DFT results

[r2SCAN with a full core hole] amorphous In-Ga mixed oxide with a molar In-to-Ga ratio of 2:1, O atom (of a hydroxyl; neighbours Ga at 1.89 Å (which has 4 O), In at 2.33 Å (6 O), In at 2.35 Å (6 O); H at 1.003 Å; 1.0 Å from the defect) at interstitial H (charge +1; as a hydroxyl; nearest metals Ga at 2.3 Å, In at 2.4 Å, Ga at 2.6 Å, In at 3.0 Å and In at 3.4 Å), smeared by 1 eV, energy axis anchored to the peak position measured for ZnO (remark: such values missed their lab check; a learned potential made the glass): leading-edge position of the O K-edge XAS at σ_abs = 0.25 Mb = 533.77 eV, O K-edge absorption centroid position in the 528–548 eV window = 539.73 eV, 1st peak energy in O K-XANES (of 4 peaks) = 535.6 eV, E_peak (O K-edge XAS, 2nd of 4 peaks) = 537.6 eV, energy position of peak 3 of 4 in the O K-edge absorption spectrum = 540.4 eV, energy position of peak 4 of 4 in the O K-edge X-ray absorption near-edge structure = 544.6 eV
[r2SCAN with a full core hole] amorphous In-Ga mixed oxide with a molar In-to-Ga ratio of 1:2, O atom (of a hydroxyl; neighbours Ga at 2.09 Å (which has 5 O), In at 2.23 Å (5 O), In at 2.35 Å (6 O); H at 1.007 Å; 1.01 Å from the defect) at interstitial H (charge +1; as a hydroxyl; nearest metals Ga at 2.3 Å, In at 2.4 Å, In at 2.6 Å, Ga at 2.7 Å and In at 2.9 Å), smeared by 1 eV, energy axis anchored to the peak position measured for ZnO (remark: such values missed their lab check; a learned potential made the glass): leading-edge position of the O K-edge XAS at σ_abs = 0.25 Mb = 533.10 eV, O K-edge absorption centroid position in the 528–548 eV window = 539.57 eV, 1st peak energy in O K-XANES (of 3 peaks) = 534.3 eV, E_peak (O K-edge XAS, 2nd of 3 peaks) = 536.5 eV, energy position of peak 3 of 3 in the O K-edge absorption spectrum = 540.1 eV
[r2SCAN with half a core hole] amorphous In-Zn mixed oxide with a molar In-to-Zn ratio of 1:2, O atom (neighbours Zn at 1.99 Å (which has 3 O), Zn at 2.01 Å (4 O), In at 2.14 Å (5 O), In at 2.19 Å (6 O); 3.48 Å from the defect) at an O vacancy (charge +2; the missing O was bonded to 2 In and 1 Zn; nearest metals In at 2.1 Å, Zn at 2.2 Å, In at 2.3 Å, Zn at 2.6 Å and Zn at 3.2 Å), smeared by 1 eV, energy axis anchored to the peak position measured for ZnO (remark: such values missed their lab check; a learned potential made the glass): leading-edge position of the O K-edge XAS at σ_abs = 0.25 Mb = 531.16 eV, O K-edge absorption centroid position in the 528–548 eV window = 538.57 eV, 1st peak energy in O K-XANES (of 3 peaks) = 533.7 eV, E_peak (O K-edge XAS, 2nd of 3 peaks) = 537.5 eV, energy position of peak 3 of 3 in the O K-edge absorption spectrum = 541.0 eV
[LAK with a full core hole on r2SCAN geometries] amorphous In-Ga mixed oxide with a molar In-to-Ga ratio of 1:5, O atom (neighbours Ga at 1.78 Å (which has 4 O), Ga at 1.85 Å (5 O), Ga at 2.03 Å (5 O)), defect-free quenched configuration #3, spectral broadening 1 eV, measured ZnO peak used as the energy calibration standard (remark: such values missed their lab check; a learned potential made the glass): leading-edge position of the O K-edge XAS at σ_abs = 0.25 Mb = 532.60 eV, O K-edge absorption centroid position in the 528–548 eV window = 538.99 eV, 1st peak energy in O K-XANES (of 4 peaks) = 535.2 eV, E_peak (O K-edge XAS, 2nd of 4 peaks) = 537.5 eV, energy position of peak 3 of 4 in the O K-edge absorption spectrum = 540.9 eV, energy position of peak 4 of 4 in the O K-edge X-ray absorption near-edge structure = 544.9 eV
[r2SCAN with half a core hole] amorphous multicomponent oxide with In, Ga and Zn cations in a mole ratio of 1:4:1, O atom (neighbours Ga at 1.80 Å (which has 4 O), Ga at 2.03 Å (3 O), In at 2.11 Å (5 O); 3.17 Å from the defect) at an O vacancy (charge 0; the missing O was bonded to 1 In and 3 Ga; nearest metals Ga at 1.5 Å, Ga at 2.0 Å, Ga at 2.4 Å, In at 2.5 Å and Ga at 3.2 Å), smeared by 1 eV, energy axis anchored to the peak position measured for ZnO (remark: such values missed their lab check; a learned potential made the glass): leading-edge position of the O K-edge XAS at σ_abs = 0.25 Mb = 531.80 eV, O K-edge absorption centroid position in the 528–548 eV window = 538.71 eV, 1st peak energy in O K-XANES (of 3 peaks) = 533.7 eV, E_peak (O K-edge XAS, 2nd of 3 peaks) = 536.9 eV, energy position of peak 3 of 3 in the O K-edge absorption spectrum = 544.5 eV
[r2SCAN with half a core hole] amorphous multicomponent oxide with In, Ga and Zn cations in a mole ratio of 3:1:1, O atom (neighbours Zn at 1.91 Å (which has 4 O), Zn at 2.04 Å (5 O), In at 2.11 Å (5 O), In at 2.24 Å (6 O)), defect-free quenched configuration #8, spectral broadening 1 eV, measured ZnO peak used as the energy calibration standard (remark: such values missed their lab check; a learned potential made the glass): leading-edge position of the O K-edge XAS at σ_abs = 0.25 Mb = 531.93 eV, O K-edge absorption centroid position in the 528–548 eV window = 538.82 eV, 1st peak energy in O K-XANES (of 4 peaks) = 533.9 eV, E_peak (O K-edge XAS, 2nd of 4 peaks) = 535.8 eV, energy position of peak 3 of 4 in the O K-edge absorption spectrum = 540.8 eV, energy position of peak 4 of 4 in the O K-edge X-ray absorption near-edge structure = 545.1 eV
[r2SCAN with half a core hole] amorphous Ga-Zn oxide (Ga:Zn = 1:1), O atom (neighbours Ga at 1.86 Å (which has 4 O), Ga at 1.93 Å (4 O), Ga at 1.97 Å (4 O); 1.86 Å from the defect) at an O vacancy (charge +2; the missing O was bonded to 2 Ga and 1 Zn; nearest metals Ga at 2.0 Å, Ga at 2.4 Å, Zn at 2.7 Å, Ga at 3.5 Å and Ga at 3.7 Å), 1 eV broadening, energy scale calibrated to ZnO's measured peak (remark: such values missed their lab check; a learned potential made the glass): leading-edge position of the O K-edge XAS at σ_abs = 0.25 Mb = 532.41 eV, O K-edge absorption centroid position in the 528–548 eV window = 539.11 eV, 1st peak energy in O K-XANES (of 3 peaks) = 533.7 eV, E_peak (O K-edge XAS, 2nd of 3 peaks) = 538.6 eV, energy position of peak 3 of 3 in the O K-edge absorption spectrum = 544.8 eV
[r2SCAN with half a core hole] amorphous In-Zn mixed oxide with a molar In-to-Zn ratio of 1:1, O atom (neighbours Zn at 1.89 Å (which has 4 O), Zn at 1.96 Å (4 O), In at 2.11 Å (5 O)), defect-free quenched configuration #7, spectral broadening 1 eV, measured ZnO peak used as the energy calibration standard (remark: such values missed their lab check; a learned potential made the glass): leading-edge position of the O K-edge XAS at σ_abs = 0.25 Mb = 531.07 eV, O K-edge absorption centroid position in the 528–548 eV window = 538.47 eV, 1st peak energy in O K-XANES (of 2 peaks) = 533.8 eV, E_peak (O K-edge XAS, 2nd of 2 peaks) = 543.2 eV
[r2SCAN with a full core hole] amorphous In-Ga-Zn oxide (In:Ga:Zn = 1:3:6), O atom (neighbours Zn at 1.92 Å (which has 4 O), Zn at 1.94 Å (4 O), In at 2.02 Å (4 O)), defect-free, quenched sample 7, 1 eV broadening, energy scale calibrated to ZnO's measured peak (remark: such values missed their lab check; a learned potential made the glass): leading-edge position of the O K-edge XAS at σ_abs = 0.25 Mb = 531.39 eV, O K-edge absorption centroid position in the 528–548 eV window = 538.44 eV, 1st peak energy in O K-XANES (of 3 peaks) = 533.5 eV, E_peak (O K-edge XAS, 2nd of 3 peaks) = 535.6 eV, energy position of peak 3 of 3 in the O K-edge absorption spectrum = 543.2 eV
[r2SCAN with a full core hole] amorphous In-Zn oxide (In:Zn = 1:5), O atom (neighbours Zn at 1.90 Å (which has 3 O), Zn at 1.98 Å (4 O), Zn at 2.02 Å (4 O), In at 2.44 Å (6 O); 2.45 Å from the defect) at an O vacancy (charge +2; the missing O was bonded to 4 Zn; nearest metals Zn at 2.0 Å, Zn at 2.1 Å, Zn at 2.3 Å, Zn at 2.5 Å and Zn at 3.3 Å), 1 eV broadening, energy scale calibrated to ZnO's measured peak (remark: such values missed their lab check; a learned potential made the glass; includes a lasting rearrangement of the glass): leading-edge position of the O K-edge XAS at σ_abs = 0.25 Mb = 531.32 eV, O K-edge absorption centroid position in the 528–548 eV window = 538.29 eV, 1st peak energy in O K-XANES (of 3 peaks) = 533.9 eV, E_peak (O K-edge XAS, 2nd of 3 peaks) = 537.6 eV, energy position of peak 3 of 3 in the O K-edge absorption spectrum = 543.0 eV
[LAK with a full core hole on r2SCAN geometries] amorphous multicomponent oxide with In, Ga and Zn cations in a mole ratio of 2:3:1, O atom (neighbours Ga at 1.84 Å (which has 4 O), Ga at 2.03 Å (5 O), Ga at 2.16 Å (5 O), In at 2.25 Å (6 O)), defect-free quenched configuration #1, spectral broadening 1 eV, measured ZnO peak used as the energy calibration standard (remark: such values missed their lab check; a learned potential made the glass): leading-edge position of the O K-edge XAS at σ_abs = 0.25 Mb = 532.63 eV, O K-edge absorption centroid position in the 528–548 eV window = 538.59 eV, 1st peak energy in O K-XANES (of 3 peaks) = 534.9 eV, E_peak (O K-edge XAS, 2nd of 3 peaks) = 537.4 eV, energy position of peak 3 of 3 in the O K-edge absorption spectrum = 541.8 eV
[r2SCAN with half a core hole] amorphous multicomponent oxide with In, Ga and Zn cations in a mole ratio of 2:2:1, random O atom, non-defective (remark: such values missed their lab check; a learned potential made the glass): ⟨E_onset⟩ of the O K edge (mean of 64 sites, σ_abs = 0.25 Mb, broadening 1 eV, aligned to exp. ZnO peak) = 531.93 eV, minimum O K-edge absorption onset over 64 sites (cross-section threshold 0.25 Mb, 1 eV broadening, calibrated to the measured ZnO peak) = 530.79 eV, O K-edge onset (σ = 0.25 Mb, 1 eV broadening, calibrated to expt. ZnO peak, max. of 64 sites) = 533.44 eV, site-to-site variation in the oxygen K-edge onset (1σ, 64 sites) = 0.50 eV, average O K-edge XAS onset for the 11 atoms with 2 In and 1 Ga nearest neighbors (σ_abs = 0.25 Mb, 1 eV broadening, calibrated against the measured peak of ZnO) = 531.60 eV, 5-site average of the K-shell photoabsorption threshold E_th of O in a coordination environment of 2 In, 1 Ga and 1 Zn (0.25 Mb crossing, 1 eV smearing, calibrated to the experimental ZnO peak position) = 532.13 eV
[LAK with a full core hole on r2SCAN geometries] amorphous multicomponent oxide with In, Ga and Zn cations in a mole ratio of 1:1:4, O atom (neighbours Zn at 1.93 Å (which has 4 O), Zn at 1.99 Å (4 O), Zn at 2.00 Å (4 O), Zn at 2.05 Å (4 O)), defect-free quenched configuration #6, spectral broadening 1 eV, measured ZnO peak used as the energy calibration standard (remark: such values missed their lab check; a learned potential made the glass): leading-edge position of the O K-edge XAS at σ_abs = 0.25 Mb = 532.30 eV, O K-edge absorption centroid position in the 528–548 eV window = 538.41 eV, 1st peak energy in O K-XANES (of 2 peaks) = 536.2 eV, E_peak (O K-edge XAS, 2nd of 2 peaks) = 542.7 eV
[r2SCAN with half a core hole] amorphous multicomponent oxide with In, Ga and Zn cations in a mole ratio of 2:1:3, O atom (neighbours In at 2.14 Å (which has 5 O), In at 2.24 Å (6 O), In at 2.26 Å (5 O), In at 2.30 Å (6 O)), defect-free quenched configuration #4, spectral broadening 1 eV, measured ZnO peak used as the energy calibration standard (remark: such values missed their lab check; a learned potential made the glass): leading-edge position of the O K-edge XAS at σ_abs = 0.25 Mb = 531.24 eV, O K-edge absorption centroid position in the 528–548 eV window = 538.14 eV, 1st peak energy in O K-XANES (of 3 peaks) = 533.0 eV, E_peak (O K-edge XAS, 2nd of 3 peaks) = 537.7 eV, energy position of peak 3 of 3 in the O K-edge absorption spectrum = 546.4 eV
[LAK with a full core hole on r2SCAN geometries] InGaZnO4 (amorphous, low density, 4.75 g/cm³), hydroxyl's O at interstitial H (charge +1) (remark: such values missed their lab check; a learned potential made the glass; some sites aren't minima in HSE06; some sites include a lasting rearrangement of the glass): ⟨E_onset⟩ of the O K edge (mean of 33 sites, σ_abs = 0.25 Mb, broadening 1 eV, aligned to exp. ZnO peak) = 533.35 eV, minimum O K-edge absorption onset over 33 sites (cross-section threshold 0.25 Mb, 1 eV broadening, calibrated to the measured ZnO peak) = 532.19 eV, O K-edge onset (σ = 0.25 Mb, 1 eV broadening, calibrated to expt. ZnO peak, max. of 33 sites) = 534.16 eV, site-to-site variation in the oxygen K-edge onset (1σ, 33 sites) = 0.43 eV, average O K-edge XAS onset for the 4 atoms with 1 Ga and 1 Zn nearest neighbors (σ_abs = 0.25 Mb, 1 eV broadening, calibrated against the measured peak of ZnO) = 533.47 eV, O K-edge onset for O bonded to 2 In (σ = 0.25 Mb, 1 eV broadening, calibrated to expt. ZnO peak, avg. of 4 sites) = 532.74 eV
[LAK with a full core hole on r2SCAN geometries] amorphous Ga-Zn mixed oxide with a molar Ga-to-Zn ratio of 1:5, O atom (neighbours Zn at 1.93 Å (which has 4 O), Zn at 1.98 Å (4 O), Zn at 1.99 Å (3 O), Zn at 2.23 Å (4 O); 3.94 Å from the defect) at an O vacancy (charge +2; the missing O was bonded to 4 Zn; nearest metals Zn at 2.0 Å, Zn at 2.2 Å, Zn at 2.6 Å, Zn at 2.9 Å and Zn at 3.3 Å), smeared by 1 eV, energy axis anchored to the peak position measured for ZnO (remark: such values missed their lab check; a learned potential made the glass): leading-edge position of the O K-edge XAS at σ_abs = 0.25 Mb = 531.56 eV, O K-edge absorption centroid position in the 528–548 eV window = 538.68 eV, 1st peak energy in O K-XANES (of 6 peaks) = 532.8 eV, E_peak (O K-edge XAS, 2nd of 6 peaks) = 535.8 eV, energy position of peak 3 of 6 in the O K-edge absorption spectrum = 538.3 eV, energy position of peak 4 of 6 in the O K-edge X-ray absorption near-edge structure = 541.3 eV
[r2SCAN with a full core hole] amorphous In-Zn mixed oxide with a molar In-to-Zn ratio of 1:3, O atom (neighbours Zn at 1.90 Å (which has 4 O), Zn at 1.95 Å (4 O), Zn at 2.01 Å (4 O), In at 2.16 Å (5 O)), defect-free quenched configuration #7, spectral broadening 1 eV, measured ZnO peak used as the energy calibration standard (remark: such values missed their lab check; a learned potential made the glass): leading-edge position of the O K-edge XAS at σ_abs = 0.25 Mb = 532.17 eV, O K-edge absorption centroid position in the 528–548 eV window = 538.53 eV, 1st peak energy in O K-XANES (of 2 peaks) = 537.1 eV, E_peak (O K-edge XAS, 2nd of 2 peaks) = 541.5 eV
[r2SCAN with half a core hole] amorphous multicomponent oxide with In, Ga and Zn cations in a mole ratio of 2:1:1, O atom (neighbours Zn at 1.96 Å (which has 4 O), In at 2.12 Å (6 O), In at 2.22 Å (6 O), In at 2.32 Å (5 O); 2.15 Å from the defect) at an O vacancy (charge 0; the missing O was bonded to 3 In and 1 Zn; nearest metals In at 1.8 Å, Zn at 2.1 Å, In at 2.3 Å, In at 2.3 Å and Ga at 3.3 Å), smeared by 1 eV, energy axis anchored to the peak position measured for ZnO (remark: such values missed their lab check; a learned potential made the glass): leading-edge position of the O K-edge XAS at σ_abs = 0.25 Mb = 530.82 eV, O K-edge absorption centroid position in the 528–548 eV window = 538.61 eV, 1st peak energy in O K-XANES (of 3 peaks) = 532.9 eV, E_peak (O K-edge XAS, 2nd of 3 peaks) = 541.3 eV, energy position of peak 3 of 3 in the O K-edge absorption spectrum = 546.1 eV
[LAK with a full core hole on r2SCAN geometries] amorphous multicomponent oxide with In, Ga and Zn cations in a mole ratio of 1:1:2, O atom (neighbours Zn at 1.87 Å (which has 3 O), Zn at 2.06 Å (4 O), In at 2.23 Å (5 O), In at 2.30 Å (5 O); 3.11 Å from the defect) at an O vacancy (charge +2; the missing O was bonded to 2 In and 2 Zn; nearest metals Zn at 2.3 Å, In at 2.3 Å, In at 2.4 Å, Zn at 2.9 Å and Zn at 3.2 Å), smeared by 1 eV, energy axis anchored to the peak position measured for ZnO (remark: such values missed their lab check; a learned potential made the glass; includes a lasting rearrangement of the glass): leading-edge position of the O K-edge XAS at σ_abs = 0.25 Mb = 531.68 eV, O K-edge absorption centroid position in the 528–548 eV window = 538.06 eV, 1st peak energy in O K-XANES (of 4 peaks) = 533.5 eV, E_peak (O K-edge XAS, 2nd of 4 peaks) = 536.2 eV, energy position of peak 3 of 4 in the O K-edge absorption spectrum = 539.0 eV, energy position of peak 4 of 4 in the O K-edge X-ray absorption near-edge structure = 543.7 eV
[r2SCAN with half a core hole] amorphous multicomponent oxide with In, Ga and Zn cations in a mole ratio of 1:2:1, O atom (of a hydroxyl; neighbours Ga at 1.87 Å (which has 4 O), Ga at 1.89 Å (5 O); H at 1.016 Å; 1.02 Å from the defect) at interstitial H (charge +1; as a hydroxyl; nearest metals Ga at 2.3 Å, Ga at 2.6 Å, In at 2.7 Å, Ga at 2.8 Å and In at 3.0 Å), smeared by 1 eV, energy axis anchored to the peak position measured for ZnO (remark: such values missed their lab check; a learned potential made the glass): leading-edge position of the O K-edge XAS at σ_abs = 0.25 Mb = 534.63 eV, O K-edge absorption centroid position in the 528–548 eV window = 540.83 eV, 1st peak energy in O K-XANES (of 3 peaks) = 539.5 eV, E_peak (O K-edge XAS, 2nd of 3 peaks) = 541.7 eV, energy position of peak 3 of 3 in the O K-edge absorption spectrum = 546.8 eV
[r2SCAN with half a core hole] amorphous In-Zn mixed oxide with a molar In-to-Zn ratio of 2:1, O atom (neighbours In at 2.02 Å (which has 4 O), In at 2.08 Å (5 O), In at 2.32 Å (6 O), In at 2.44 Å (6 O); 2.48 Å from the defect) at an O vacancy (charge +2; the missing O was bonded to 3 In; nearest metals In at 2.3 Å, In at 2.3 Å, In at 2.4 Å, Zn at 3.1 Å and In at 3.6 Å), smeared by 1 eV, energy axis anchored to the peak position measured for ZnO (remark: such values missed their lab check; a learned potential made the glass): leading-edge position of the O K-edge XAS at σ_abs = 0.25 Mb = 530.68 eV, O K-edge absorption centroid position in the 528–548 eV window = 538.18 eV, 1st peak energy in O K-XANES (of 2 peaks) = 534.0 eV, E_peak (O K-edge XAS, 2nd of 2 peaks) = 539.1 eV
[r2SCAN with half a core hole] amorphous In-Zn mixed oxide with a molar In-to-Zn ratio of 5:1, O atom (neighbours In at 2.06 Å (which has 5 O), In at 2.10 Å (5 O), In at 2.15 Å (6 O)), defect-free quenched configuration #3, spectral broadening 1 eV, measured ZnO peak used as the energy calibration standard (remark: such values missed their lab check; a learned potential made the glass): leading-edge position of the O K-edge XAS at σ_abs = 0.25 Mb = 530.77 eV, O K-edge absorption centroid position in the 528–548 eV window = 538.32 eV, 1st peak energy in O K-XANES (of 3 peaks) = 533.1 eV, E_peak (O K-edge XAS, 2nd of 3 peaks) = 537.8 eV, energy position of peak 3 of 3 in the O K-edge absorption spectrum = 541.1 eV
[r2SCAN with half a core hole] amorphous In-Ga mixed oxide with a molar In-to-Ga ratio of 3:1, O atom (neighbours In at 2.14 Å (which has 4 O), In at 2.15 Å (5 O), In at 2.29 Å (5 O), In at 2.37 Å (6 O)), defect-free quenched configuration #6, spectral broadening 1 eV, measured ZnO peak used as the energy calibration standard (remark: such values missed their lab check; a learned potential made the glass): leading-edge position of the O K-edge XAS at σ_abs = 0.25 Mb = 531.27 eV, O K-edge absorption centroid position in the 528–548 eV window = 538.17 eV, 1st peak energy in O K-XANES (of 3 peaks) = 533.1 eV, E_peak (O K-edge XAS, 2nd of 3 peaks) = 537.3 eV, energy position of peak 3 of 3 in the O K-edge absorption spectrum = 543.8 eV
[r2SCAN with half a core hole] amorphous Ga-Zn mixed oxide with a molar Ga-to-Zn ratio of 1:2, O atom (neighbours Ga at 1.83 Å (which has 4 O), Zn at 1.90 Å (3 O), Zn at 2.01 Å (4 O); 2.82 Å from the defect) at an O vacancy (charge 0; the missing O was bonded to 1 Ga and 3 Zn; nearest metals Zn at 1.5 Å, Ga at 1.7 Å, Zn at 2.0 Å, Zn at 3.1 Å and Zn at 3.2 Å), smeared by 1 eV, energy axis anchored to the peak position measured for ZnO (remark: such values missed their lab check; a learned potential made the glass): leading-edge position of the O K-edge XAS at σ_abs = 0.25 Mb = 531.32 eV, O K-edge absorption centroid position in the 528–548 eV window = 539.17 eV, 1st peak energy in O K-XANES (of 5 peaks) = 535.5 eV, E_peak (O K-edge XAS, 2nd of 5 peaks) = 537.7 eV, energy position of peak 3 of 5 in the O K-edge absorption spectrum = 540.4 eV, energy position of peak 4 of 5 in the O K-edge X-ray absorption near-edge structure = 542.9 eV